Calculated properties

AuZn5 (P-62m), -1.5% biaxial strain in the (0001) plane
functional: r²SCAN
volume: 14.3 Å³ per atom

ordered Mg0.25Zn0.75O (Amm2)
functional: rigid-ion Morse (force field)
volume: 12.3 Å³ per atom